Simulation summary

compound; system; theory; remark; net Ru growth per cycle (200 °C) [atoms/nm²]
thermal ALD of Ru on Ru(0001) from Ru(cymene)(tmm), then HI, then H2; doses: 10 Pa for 2 s then 100 Pa for 10 s then 100 Pa for 10 s, with 5 s purges, cymene: p-cymene, tmm: trimethylenemethane; a mean-field microkinetic model on r2SCAN+rVV10//rev-vdW-DF2 (worse than guessing on published processes); "this model missed its lab check; the model has no sink for the precursor's carbon, so any that stays limits growth; no growth of Ru, with solid C favoured; that may be false, as this functional puts deposition too far uphill; not yet steady"; 0.0075